At the HSE06 hybrid DFT level, Sc substituting for Sn in CdGa2SnAs4 (space group I-42m) (1 in 5) (remark: doubtful: it includes the strain energy of another functional's geometry) shows a substitution energy of -0.7 eV.
At the r2SCAN meta-GGA level, the (100) surface of InGa2Al3P6 (space group C2) (17.6 Å film) shows an ionization energy of 5.8 eV.
According to rigid-ion Morse (force field), Mg3Ca2SrO6 (space group No. 12) has a bulk modulus K of 120 GPa.
According to HSEsol, a (10-10)-oriented surface of In2AgSc3 (space group No. 164) (12.8 Å film) has a calculated band gap of 0.0 eV.
According to N12, a neutral Rh vacancy (site 3 of 3) in La2Rh4AlGe3 (space group P-4m2) (30-atom cell) has a N(E) within ~0.4 eV of E_F of 0.648 states/eV per atom.
At the HSE12s level, a neutral calcium vacancy defect (VCa) in a sheet of MnCa2Br6 (27-atom cell) (remark: doubtful) shows an electron affinity of 6.8 eV.
According to DFT (PBEsol), MnW3V4 (space group No. 123) has a bulk modulus K of 262 GPa.
According to r2SCAN meta-GGA, a substitutional gallium impurity at the silicon site (GaSi) (6-fold site) in Pt2Si3 (space group No. 194) (1 in 24) has a N(E) within ~0.4 eV of E_F of 0.263 states/eV per atom.
At the r2SCAN meta-GGA level, a (010)-oriented surface of SnAu2Ba2 (space group No. 71) (9.6 Å film) shows a work function Φ of 3.3 eV.
According to HSE06 hybrid DFT, HgCdMg2Se4 (space group No. 156) has a calculated direct gap E_g,dir of 1.377 eV.
According to HSE06+BSE, KCsAs2F8 (space group No. 5) has a median photon energy of the optical transitions of 10.16 eV.
At the HSE06 hybrid DFT level, Al2Ga4AsSb5 (space group No. 5) shows a calculated band gap of 1.1 eV.
According to PET-MAD-S 1.6 (machine-learned potential), MoIr5Al4 (space group P4/mmm) has a lowest ω_opt(Γ) (< 0 if imaginary) of 61.41 cm-1.
At the r²SCAN+SOC level, the (0001) surface of HfGe2 (space group P6222) (7.0 Å film) (remark: doubtful) shows a N(E) within ~0.2 eV of E_F of 0.623 states/eV per atom.
At the DFT (PBEsol) level, the (110) surface of MgHfNiCu (space group F-43m) (8.8 Å film) shows a N(E) within ~0.2 eV of E_F of 0.771 states/eV per atom.
According to optB88-vdW, a (110)-oriented film of IrVNbTi (about 13 Å thick) has a N(E) within ~0.2 eV of E_F of 0.841 states/eV per atom.